First-principles data

Compound, Symmetry, Functional, Result
Al4 Ba1 Ni1, Pmma, r2SCAN, elastic stiffness constant C44 44.8 GPa; elastic stiffness constant C55 32.1 GPa; elastic stiffness constant C66 71.2 GPa
Cu1 Sc3 Se1, Cmcm, r2SCAN, elastic stiffness constant C44 36.9 GPa; elastic stiffness constant C55 42.2 GPa; elastic stiffness constant C66 58.7 GPa
As5 Ba8 S1, I4̄, r2SCAN+rVV10, elastic stiffness constant C16 -0.9 GPa
IrIn3, Pnma, r2SCAN, elastic stiffness constant C44 57.9 GPa; elastic stiffness constant C55 32.7 GPa; elastic stiffness constant C66 47.6 GPa
Ba1 Ge1 Sr1, Pnma, r2SCAN, elastic stiffness constant C11 43.6 GPa; elastic stiffness constant C12 14.5 GPa; elastic stiffness constant C13 21.5 GPa; elastic stiffness constant C22 51.4 GPa; elastic stiffness constant C23 20.5 GPa; elastic stiffness constant C33 47.5 GPa
Ag1 Al1 Ba1, C2/m, r2SCAN, elastic stiffness constant C44 18.3 GPa; elastic stiffness constant C55 4.8 GPa; elastic stiffness constant C66 20.5 GPa; elastic stiffness constant C15 -4.9 GPa; elastic stiffness constant C25 -5.7 GPa; elastic stiffness constant C35 2.9 GPa
Cu1 Nb1 Pt2, Pmmn, r2SCAN, elastic stiffness constant C44 77.0 GPa; elastic stiffness constant C55 68.3 GPa; elastic stiffness constant C66 64.6 GPa
WMo15, Cmmm, r2SCAN, elastic stiffness constant C44 169 GPa; elastic stiffness constant C55 109 GPa; elastic stiffness constant C66 111 GPa
Au1 N2 Ni6 Zn1, Fm3̄m, r2SCAN, elastic stiffness constant C11 356 GPa; elastic stiffness constant C12 157 GPa; elastic stiffness constant C44 48.5 GPa
Au4 Ba7 Rh1, Cm, r2SCAN, elastic stiffness constant C11 37.2 GPa; elastic stiffness constant C12 20.1 GPa; elastic stiffness constant C13 16.6 GPa; elastic stiffness constant C22 39.0 GPa; elastic stiffness constant C23 14.7 GPa; elastic stiffness constant C33 36.1 GPa
La3Pt, Pnma, r2SCAN, elastic stiffness constant C44 6.7 GPa; elastic stiffness constant C55 19.4 GPa; elastic stiffness constant C66 18.7 GPa
AlV3O6, C2, r2SCAN+U, elastic stiffness constant C46 5.3 GPa
BaNiF6, R-3m, r2SCAN+U, elastic stiffness constant C11 95.8 GPa; elastic stiffness constant C12 40.5 GPa; elastic stiffness constant C13 31.2 GPa; elastic stiffness constant C33 135 GPa; elastic stiffness constant C44 16.8 GPa; elastic stiffness constant C14 2.1 GPa
C₁₅H₂₃NO, C2, r2SCAN+rVV10, elastic stiffness constant C11 20.5 GPa; elastic stiffness constant C12 5.2 GPa; elastic stiffness constant C13 4.2 GPa; elastic stiffness constant C22 18.2 GPa; elastic stiffness constant C23 7.4 GPa; elastic stiffness constant C33 19.5 GPa
Al1 Ca5 Ga2, I4/mcm, r2SCAN, elastic stiffness constant C11 49.4 GPa; elastic stiffness constant C12 27.9 GPa; elastic stiffness constant C13 23.2 GPa; elastic stiffness constant C33 46.5 GPa; elastic stiffness constant C44 26.0 GPa; elastic stiffness constant C66 34.1 GPa
Rb2Na4Co2O5, P42/mnm, r2SCAN+U, elastic stiffness constant C11 85.0 GPa; elastic stiffness constant C12 35.0 GPa; elastic stiffness constant C13 32.1 GPa; elastic stiffness constant C33 63.2 GPa; elastic stiffness constant C44 2.9 GPa; elastic stiffness constant C66 30.2 GPa